Calculated properties

| formula | space group | case | theory | result |
|---|---|---|---|---|
| Cu5Sb | - | (010) thin film, slab thickness of about 8 Å | GGA-PBEsol | length of lattice vector a 5.419 Å; b-axis length 8.237 Å; nearest-neighbor distance averaged over all atoms 2.491 Å; thickness t measured between outermost atomic centres 6.144 Å |
| LiAlH4 | I41/a | - | r2SCAN meta-GGA | length of lattice vector a 4.565 Å |
| Mg2PN3 | Cmc21 | Sn substituting for P, 1 in 12 | r2SCAN meta-GGA | length of lattice vector a 9.789 Å; b-axis length 5.686 Å; cell length c 4.761 Å; mean distance between the dopant and its 4 nearest neighbours 1.999 Å; change in cell volume per atom 2.412 % |
| LaGa2Ge2 | P-3m1 | - | r2SCAN meta-GGA | length of lattice vector a 4.400 Å; cell length c 6.803 Å; crystallographic density Dx 6.168 g cm⁻³; nearest-neighbor distance averaged over all atoms 2.666 Å; average distance from Ge to its 4 nearest neighbors 2.579 Å |